crystal; system; functional; remark; result
Si-Si bond oxidation of SiH₃-SiH₃ (silicon cluster model) by H₂O₂ in aqueous solution; 1 extra explicit H2O, 1 M etchant, one-step oxidation; DLPNO-CCSD(T)/CBS//B3LYP-D4 plus ωB97M-V/SMD solvation; "this method missed its lab check; the change with temperature is unreliable"; log₁₀(k_TST/s⁻¹) per bond (80 °C, [etchant] = 1 M) -9.9
SiH(GeH₃)₂–OH + H₃O⁺(aq) (Si–O acid hydrolysis, SiGe cluster model); 3 extra explicit H2O, [etchant] = 1 M, associative pathway; LC-ωPBE-D3(BJ)/SMD//B3LYP-D4; "this method missed its lab check; the change with temperature is unreliable; probably too high, as the hydronium must stay beside the bond"; "log₁₀(k_TST/s⁻¹) per bond (80 °C, [etchant] = 1 M) 3.2; log₁₀(k_TST/s⁻¹) per bond (160 °C, [etchant] = 1 M) 3.3"
the aqueous cleavage of the Si-Sb bond of SiH2(OH)-SbH2 (a cluster model of antimony-doped silicon) by water (helped by H3PO4); 3 further explicit waters, etchant at 1 mol/L, direct path with no adduct; PBE0-D3(BJ)/SMD//B3LYP-D4; "this method missed its lab check; the change with temperature is unreliable"; "log₁₀(k_TST/s⁻¹) per bond (80 °C, [etchant] = 1 M) 0.9; log₁₀(k_TST/s⁻¹) per bond (160 °C, [etchant] = 1 M) 1.2"
the aqueous oxidation of the Si-H bond of SiH2(OH)-H by H2O2; 3 further explicit waters, etchant at 1 mol/L, multistep oxidation; ωB97M-V/C-PCM//B3LYP-D4; "this method missed its lab check; the change with temperature is unreliable"; log₁₀(k_TST/s⁻¹) per bond (80 °C, [etchant] = 1 M) -5.4
the aqueous oxidation of the Si-Ge bond of Si(GeH3)(OH)F-GeH3 (a cluster model of SiGe) by H2O2; 3 further explicit waters, etchant at 1 mol/L, multistep oxidation; PBE0-D3(BJ)/SMD//B3LYP-D4; "this method missed its lab check; the change with temperature is unreliable; ωB97M-V's barriers for Ge and SiGe are far above those from measured etch rates"; log₁₀(k_TST/s⁻¹) per bond (80 °C, [etchant] = 1 M) 1.1
the aqueous cleavage of the Ti-N bond of Ti(OH)3-NHTi(OH)3 (a cluster model of the oxidised surface of a nitride of Ti) by H2O2 (keeping its O-O bond); 3 further explicit waters, etchant at 1 mol/L, a path on which the metal first binds the new group; PBE0-D3(BJ)/SMD//B3LYP-D4; "this method missed its lab check; the change with temperature is unreliable; the metal has fewer neighbors than in many solids, so may react far more easily than its film; the metal may hold too few waters; ωB97M-V's barriers on metals are below measured ones; forms with a further bridge, which can be much lower, were left out"; log₁₀(k_TST/s⁻¹) per bond (80 °C, [etchant] = 1 M) 8.1
H₃O⁺-assisted Ge–O bond scission of Ge(OH)₃-OH by aqueous HF; with 3 extra water molecules treated explicitly, 1 mol L⁻¹ preassembled etchant, via an associative pathway; ωB97M-V/SMD//B3LYP-D4; this method missed its lab check; log10 of the pseudo-first-order Eyring rate constant per bond in s⁻¹ at 25 °C and 1 mol/L preassociated etchant 6.9
Ge–Si bond oxidation by aqueous H₂O₂/HCl in the Ge(SiH₃)₂(OH)-SiH₃ cluster model of SiGe; 3 additional explicit water molecules, 1 M preassociated etchant, stepwise oxidation; PBE0-D3(BJ)/SMD//B3LYP-D4; "this method missed its lab check; the change with temperature is unreliable; ωB97M-V's barriers for Ge and SiGe are far above those from measured etch rates"; log10 of the pseudo-first-order Eyring rate constant per bond in s⁻¹ at 80 °C and 1 mol/L preassociated etchant -0.7
the aqueous cleavage of the Si-Si bond of Si(SiH3)F2-SiH3 (a cluster model of silicon) by F⁻; 2 further explicit waters, etchant at 1 mol/L, associative path; ωB97M-V/C-PCM//B3LYP-D4; "this method missed its lab check; the change with temperature is unreliable"; log₁₀(k_TST/s⁻¹) per bond (80 °C, [etchant] = 1 M) 4.9
Ti(OH)₂F–OTi(OH)₃ + H₃O⁺(aq) (Ti–O acid hydrolysis, TiO₂ cluster model); 3 additional explicit water molecules, 1 M etchant, hydrolysis; ωB97M-V/C-PCM//B3LYP-D4; "this method missed its lab check; the change with temperature is unreliable; the metal has fewer neighbors than in many solids, so may react far more easily than its film; the metal may hold too few waters; ωB97M-V's barriers on metals are below measured ones; forms with a further bridge, which can be much lower, were left out"; log₁₀(k_TST/s⁻¹) per bond (80 °C, [etchant] = 1 M) 4.2
aqueous silicon–carbon bond hydrolysis facilitated by 1,2-diaminoethane in the Si(OH)F₂–CH₃ cluster representing a low-κ organosilicate; 3 extra explicit H2O, [etchant] = 1 M, associative pathway; PBE0-D3(BJ)/SMD//B3LYP-D4; "this method missed its lab check; the change with temperature is unreliable"; log₁₀(k_TST/s⁻¹) per bond (80 °C, [etchant] = 1 M) -9.1
the aqueous cleavage of the Si-Si bond of Si(SiH3)2(OH)-SiH3 (a cluster model of silicon) by water (helped by NH3); 3 further explicit waters, etchant at 1 mol/L, direct path with no adduct; LC-ωPBE-D3(BJ)/SMD//B3LYP-D4; "this method missed its lab check; the change with temperature is unreliable"; log₁₀(k_TST/s⁻¹) per bond (80 °C, [etchant] = 1 M) 1.0
H₃PO₄ attack on an In(OH)₂(H₂O)-NHIn(OH)₂(H₂O) cluster representing InN with In–N bond rupture in aqueous medium; 1 M etchant, 3 more waters treated explicitly, bond from the metal to the incoming group forms first; LC-ωPBE-D3(BJ)/SMD//B3LYP-D4; "this method missed its lab check; the metal has fewer neighbors than in many solids, so may react far more easily than its film; the metal may hold too few waters; ωB97M-V's barriers on metals are below measured ones; forms with a further bridge, which can be much lower, were left out"; log₁₀(k_TST/s⁻¹) per bond (25 °C, [etchant] = 1 M) -1.3
aqueous-phase oxidation of the Si-Si bond of SiF₃-Si(GeH₃)₃ (SiGe cluster model) by HO₂⁻; 3 additional explicit water molecules, 1 M etchant, stepwise oxidation; PBE0-D3(BJ)/SMD//B3LYP-D4; "this method missed its lab check; the change with temperature is unreliable; another path, with a much lower barrier, may be taken instead"; log₁₀(k_TST/s⁻¹) per bond (80 °C, [etchant] = 1 M) 6.7
Si–Ge oxidation by H₂SO₅(aq) in SiGe modeled as the Si(GeH₃)(OH)₂-GeH₃ cluster; 3 additional explicit water molecules, 1 M preassociated etchant, stepwise oxidation; r²SCAN-D4/SMD//B3LYP-D4; "this method missed its lab check; the change with temperature is unreliable; ωB97M-V's barriers for Ge and SiGe are far above those from measured etch rates"; "log10 of the pseudo-first-order Eyring rate constant per bond in s⁻¹ at 80 °C and 1 mol/L preassociated etchant 3.4; log10 of the pseudo-first-order Eyring rate constant per bond in s⁻¹ at 130 °C and 1 mol/L preassociated etchant 3.5"
Ga–N bond-breaking step in the wet etching of GaN (modeled by the Ga(OH)₂(H₂O)-NHGa(OH)₂(H₂O) cluster) by CH3COOH(aq); 1 M etchant, 3 more waters treated explicitly, bond from the metal to the incoming group forms first; ωB97M-V/C-PCM//B3LYP-D4; "this method missed its lab check; the change with temperature is unreliable; the metal has fewer neighbors than in many solids, so may react far more easily than its film; the metal may hold too few waters; ωB97M-V's barriers on metals are below measured ones; forms with a further bridge, which can be much lower, were left out"; log₁₀(k_TST/s⁻¹) per bond (80 °C, [etchant] = 1 M) 4.6
aqueous Si(OH)₃-CH₂SiH₃ + HF reaction (Si-C cleavage, SiC or SiCO cluster model); dissociative mechanism, 6 additional explicit waters, etchant concentration 1 mol/L; PBE0-D3(BJ)/SMD//B3LYP-D4; "this method missed its lab check; the change with temperature is unreliable"; log₁₀(k_TST/s⁻¹) per bond (80 °C, [etchant] = 1 M) -11.6
the aqueous cleavage of the In-N bond of In(OH)F(H2O)-NHIn(OH)2(H2O) (a cluster model of InN) by HF with H3O⁺; 3 further explicit waters, etchant at 1 mol/L, its parts already together, a path on which the metal first binds the new group; ωB97M-V/C-PCM//B3LYP-D4; "this method missed its lab check; the change with temperature is unreliable; the metal has fewer neighbors than in many solids, so may react far more easily than its film; the metal may hold too few waters; ωB97M-V's barriers on metals are below measured ones; forms with a further bridge, which can be much lower, were left out"; log10 of the pseudo-first-order Eyring rate constant per bond in s⁻¹ at 80 °C and 1 mol/L preassociated etchant 3.9
silicon–silicon bond cleavage of SiH₃–SiH₃ by F⁻ in water, modelling silicon; 6 extra explicit H2O, [etchant] = 1 M, associative pathway; r²SCAN-D4/SMD//B3LYP-D4; "this method missed its lab check; the change with temperature is unreliable; rough, as its top isn't a saddle"; log₁₀(k_TST/s⁻¹) per bond (80 °C, [etchant] = 1 M) -1.9
the aqueous cleavage of the Si-F bond of Si(OH)3-F by acid hydrolysis with H3O⁺; 1 further explicit water, etchant at 1 mol/L, associative path; r²SCAN-D4/SMD//B3LYP-D4; "this method missed its lab check; the change with temperature is unreliable; with so few waters the barrier may be far off"; "log₁₀(k_TST/s⁻¹) per bond (80 °C, [etchant] = 1 M) -5.2; log₁₀(k_TST/s⁻¹) per bond (160 °C, [etchant] = 1 M) -3.2"
aqueous cleavage of the Si-Si bond of Si(OH)3-SiH2BH3⁻ (a cluster model of boron-doped silicon) by water; microsolvated by 3 additional waters, in pure water, associative channel; DLPNO-CCSD(T)/CBS//B3LYP-D4 plus ωB97M-V/SMD solvation; "this method missed its lab check; the change with temperature is unreliable"; "log10 of the Eyring rate constant per bond (s⁻¹) in pure water at 80 °C -13.8; log10 of the Eyring rate constant per bond (s⁻¹) in pure water at 160 °C -10.6"
the aqueous cleavage of the Ga-N bond of GaF2(H2O)-NHGa(OH)2(H2O) (a cluster model of GaN) by F⁻; 3 further explicit waters, etchant at 1 mol/L, a path on which the metal first binds the new group; LC-ωPBE-D3(BJ)/SMD//B3LYP-D4; "this method missed its lab check; the change with temperature is unreliable; the metal has fewer neighbors than in many solids, so may react far more easily than its film; the metal may hold too few waters; ωB97M-V's barriers on metals are below measured ones; forms with a further bridge, which can be much lower, were left out"; log₁₀(k_TST/s⁻¹) per bond (80 °C, [etchant] = 1 M) 2.7
HF₂⁻-induced splitting of the Sn–O bond in a water-solvated tin silicate cluster (Sn(OH)₃-OSi(OH)₃); 1 M etchant, 3 more waters treated explicitly, bond from the metal to the incoming group forms first; LC-ωPBE-D3(BJ)/SMD//B3LYP-D4; "this method missed its lab check; the change with temperature is unreliable; the metal has fewer neighbors than in many solids, so may react far more easily than its film; the metal may hold too few waters; ωB97M-V's barriers on metals are below measured ones; forms with a further bridge, which can be much lower, were left out"; log₁₀(k_TST/s⁻¹) per bond (80 °C, [etchant] = 1 M) 6.0
cleavage of the Ge-Ge linkage in the Ge cluster model Ge(OH)₃-GeH₃ by aqueous HF together with H₃O⁺; with 3 extra water molecules treated explicitly, 1 mol L⁻¹ preassembled etchant, via an associative pathway; ωB97M-V/C-PCM//B3LYP-D4; "this method missed its lab check; the change with temperature is unreliable; ωB97M-V's barriers for Ge and SiGe are far above those from measured etch rates"; log10 of the pseudo-first-order Eyring rate constant per bond in s⁻¹ at 80 °C and 1 mol/L preassociated etchant -19.4